RuCu5Al4 [P3m1]
functional: SevenNet-l3i5 (machine-learned potential)
remark: without LO-TO splitting
highest zone-center phonon: 319 cm⁻¹

Ba3Co2O6 [I4/mmm]
functional: MACE-MPA-0 (machine-learned potential)
remark: without LO-TO splitting
highest zone-center phonon: 492 cm⁻¹

monoclinic MnPt2Ni8 [C2/m]
functional: SevenNet-0 (machine-learned potential)
remark: without LO-TO splitting
highest zone-center phonon: 262 cm⁻¹

rhombohedral Au5In [R32]
functional: AM05
remark: without LO-TO splitting
highest zone-center phonon: 160 cm⁻¹

tetragonal Ta4Mo3 [I4/mmm]
functional: EAM (force field)
remark: without LO-TO splitting
highest zone-center phonon: 216 cm⁻¹

trigonal BaMn2F6 [P-31m]
functional: PET-OMat-S (machine-learned potential)
remark: without LO-TO splitting
highest zone-center phonon: 393 cm⁻¹

orthorhombic Ta3SnC [Cmcm]
functional: GGA-PBEsol
remark: without LO-TO splitting
highest zone-center phonon: 678 cm⁻¹

Mo2IrGe2 [P4/mbm]
functional: MACE-MPA-0 (machine-learned potential)
remark: without LO-TO splitting
highest zone-center phonon: 254 cm⁻¹

monoclinic C6F4S4 [P21/c]
functional: r²SCAN+D3(BJ)
remark: without LO-TO splitting
highest zone-center phonon: 1717 cm⁻¹

MnCo3Fe2Ni2 [P-4m2]
functional: GGA-PBEsol
remark: not the ground state; without LO-TO splitting
highest zone-center phonon: 379 cm⁻¹

orthorhombic Ag2BiSbSe4 [Cmme]
functional: PET-MAD-S 1.6 (machine-learned potential)
remark: without LO-TO splitting
highest zone-center phonon: 182 cm⁻¹

Cu2Al2GeO6 [C2/m]
functional: SevenNet-l3i5 (machine-learned potential)
remark: without LO-TO splitting
highest zone-center phonon: 714 cm⁻¹